Computed values

Calculations on W$_4$Mo$_3$N$_7$ in P3m1 with DFT (PBE) (remark: doubtful: it includes the strain energy of another functional's geometry) yield a configurational energy relative to the ordered P$\bar{6}$m2 structure containing 21% unlike pairs of 6.478 meV/atom.